* CaLaCuGaO₅ (Cm): r2SCAN+U Vzz at the Ca nucleus -2.13 ×10²¹ V/m², asymmetry parameter η of the Ca EFG tensor 0.29, Ca NQCC (absolute value) 2.10 MHz, highest-frequency Ca NQR line 0.446 MHz, Vzz at the La nucleus -11.0 ×10²¹ V/m², asymmetry parameter η of the La EFG tensor 0.40
* CuP₂O₆ (C2/c): HSE06 calculated bandgap 3.88 eV